Calculated properties

Calculations on an O atom (neighbours Ga at 1.88 Å (which has 4 O), Ga at 2.00 Å (3 O), Zn at 2.08 Å (4 O), Zn at 2.30 Å (4 O); 2.47 Å from the defect) at an O vacancy (charge 0; the missing O was bonded to 2 Ga and 2 Zn; nearest metals Ga at 1.5 Å, Zn at 1.8 Å, Zn at 1.9 Å, Ga at 2.4 Å and Zn at 3.5 Å) in a-InGaZnO4 model prepared by cooling at 3 K/ps with r2SCAN (remark: not checked against measurements; a learned potential made the glass; with the core hole its sign may differ) yield an initial-state O 1s binding-energy shift (relative to its element's mean in the defect-free film) of 0.57 eV and an initial-state O 1s binding-energy shift (relative to the same atom without the defect) of 0.47 eV.